Crystal; Theory; Remark; Relative energy of substitutional Ga, referenced to the most stable Ga state there [eV]; Energy of the Ga_Rh–v_Rh pair above the most favourable Ga configuration there [eV]; Energy penalty for Ga as an interstitial or interstitialcy relative to its most stable state there [eV]
grain-boundary diffusion of Ga along the Σ11 (113)[1-10] symmetric tilt boundary of fcc Rh; r²SCAN; this method missed its lab check; 0.00; 1.40; 2.66